We ran r2SCAN+rVV10 shifted to the HSE06 gap on K4Ce3PuS8 (space group R-3m, no. 166) and found that its zero-frequency electronic refractive index is 2.04, its ion-clamped dielectric constant is 4.17, its refractive index at a wavelength of 589 nm is 2.11, its birefringence Δn at long wavelengths is 0.140, its birefringence at a wavelength of 589 nm is 0.178 and its photon energy hν at the 1 per micron onset of direct absorption is 2.60 eV.
We ran r2SCAN+U shifted to the HSE06 gap on Rb2GaVF6 (space group R-3m, no. 166) and found that its zero-frequency electronic refractive index is 1.59, its ion-clamped dielectric constant is 2.53, its refractive index at a wavelength of 589 nm is 1.61, its Abbe number Vd is 38, its photon energy hν at the 1 per micron onset of direct absorption is 5.47 eV and its calculated offset of the absorption onset above the band gap is 1.83 eV.
When ordered Na0.5Li0.5Te0.5Se1.5 (space group P21/m, no. 11) is calculated with r2SCAN+rVV10 shifted to the HSE06 gap, the zero-frequency electronic refractive index is 3.33, the ion-clamped dielectric constant is 11.1, the refractive index at a wavelength of 589 nm is 3.97, the birefringence Δn at long wavelengths is 0.509, the birefringence at a wavelength of 589 nm is 0.815 and the photon energy hν at the 1 per micron onset of direct absorption is 1.39 eV.
When KTlCl4 (space group I41/a) is calculated with r2SCAN+rVV10 shifted to the HSE06 gap, the zero-frequency electronic refractive index is 1.79, the ion-clamped dielectric constant is 3.21, the refractive index at a wavelength of 589 nm is 1.85, the birefringence Δn at long wavelengths is 0.034, the birefringence at a wavelength of 589 nm is 0.039 and the Abbe number Vd is 19.
When BaCu2Ge2O7 (space group Pnma, no. 62) is calculated with r2SCAN shifted to the HSE06 gap, the zero-frequency electronic refractive index is 1.83, the ion-clamped dielectric constant is 3.34, the refractive index at a wavelength of 589 nm is 1.87, the birefringence Δn at long wavelengths is 0.155, the birefringence at a wavelength of 589 nm is 0.196 and the Abbe number Vd is 27.
When RaPdTeO6 (space group P312) is calculated with r2SCAN shifted to the HSE06 gap, the zero-frequency electronic refractive index is 2.09, the ion-clamped dielectric constant is 4.35, the refractive index at a wavelength of 589 nm is 2.18, the birefringence Δn at long wavelengths is 0.167, the birefringence at a wavelength of 589 nm is 0.209 and the Abbe number Vd is 14.
When FrRb2Au3Sb2 (space group R-3m, no. 166) is calculated with r2SCAN+rVV10 shifted to the HSE06 gap, the zero-frequency electronic refractive index is 2.95, the ion-clamped dielectric constant is 8.68, the refractive index at a wavelength of 589 nm is 4.03, the birefringence Δn at long wavelengths is 0.030, the birefringence at a wavelength of 589 nm is 0.028 and the photon energy hν at the 1 per micron onset of direct absorption is 1.74 eV.
We ran r2SCAN+rVV10 shifted to the HSE06 gap on CH6N8O5 (space group P21/m, no. 11) and found that its zero-frequency electronic refractive index is 1.75, its ion-clamped dielectric constant is 3.05, its refractive index at a wavelength of 589 nm is 1.79, its birefringence Δn at long wavelengths is 0.594, its birefringence at a wavelength of 589 nm is 0.653 and its Abbe number Vd is 24.